According to SOGGA, Nb5Te4 (110) (I4/m) (7.3 Å film) has an E_vac − EF of 3.74 eV.
At the HSE06 level, HfZrAsP (11-20) (P-6m2) (9.2 Å film) (remark: doubtful: it includes the strain energy of another functional's geometry) shows a surface energy of 1.78 J m-2.
According to PBEsol, the Hf_Nb defect in TaNb2Mo5 (I4/mmm) (1 in 8) has a near-Fermi-level density of states (DOS, window half-width ≈ 0.4 eV) of 0.603 states/eV per atom.
According to r2SCAN, the Ni_Co defect in Heusler FeCo2Ga (1 in 16) has a near-Fermi-level density of states (DOS, window half-width ≈ 0.4 eV) of 0.371 states/eV per atom, a spin polarisation near the Fermi level of -5.61 %, a cell spin magnetic moment of 41.5 μB and a largest local spin magnetic moment μ_spin of 2.995 μB.
At the HSE06 level, Ba3IrO6 (010) (C2/m) (9.0 Å film) (remark: not the ground state) shows a total magnetic moment per atom of 0.30 Bohr magnetons per atom.
At the PBEsol+DMFT level, Rh substituting for Ru in B2 RuAl (Pm-3m) (1 in 16) shows a largest long-lived d-shell local moment in the paramagnetic state of 0.142 μB and a largest equal-time local magnetic moment of any d shell of 1.408 μB.
At the PET-OMat-S (machine-learned potential) level, the Sr_La defect in orthorhombic LaLuO3 (1 in 8) shows a substitution energy E_sub of 2.61 eV.
At the PBEsol level, FrScSe2 (11-20) (P63/mmc) (4.0 Å film) shows a computed bandgap of 2.33 eV.
At the PBEsol level, Au substituting for Ir in Nb6IrNi (Pm-3) (1 in 4) shows a near-Fermi-level density of states (DOS, window half-width ≈ 0.4 eV) of 0.973 states/eV per atom.
According to HSE06, MgZn3SSe3 (Cm) has an a of 14.85 Å, a b of 4.032 Å, a c-axis length of 6.978 Å, a D_calc of 4.397 g/cc, a ⟨dNN⟩ of 2.423 Å and a lattice angle β of the conventional cell of 117.8 degrees.
According to LAK, the (010) surface of Mg2GeO4 (Pbam) (9.0 Å film) (remark: doubtful: it includes the strain energy of another functional's geometry) has a surface energy of 1.52 J m-2.
According to LDA, SrSeO3 (100) (Pnma) (18.7 Å film) (remark: doubtful: it includes the strain energy of another functional's geometry) has a surface energy of 0.39 J m-2.
At the r2SCAN level, a neutral Cl vacancy (next to 1 Mg and 2 Mn) in a sheet of Mg2MnCl6 (27-atom cell) shows an electron affinity (EA) of 3.49 eV.
At the PBEsol level, Au2GeSb (001) (Pmmn) (14.8 Å film) shows a surface energy of 0.44 J m-2.
According to r2SCAN, Au substituting for Ca in K2NiF4-type Ca2SiO4 (I4/mmm) (1 in 10) has a cell spin magnetic moment of 0.999 μB and a largest local spin magnetic moment μ_spin of 0.427 μB.
At the r2SCAN level, Tl3OAt (10-10) (P63/mmc) (12.4 Å film) shows a surface energy of 0.12 J m-2.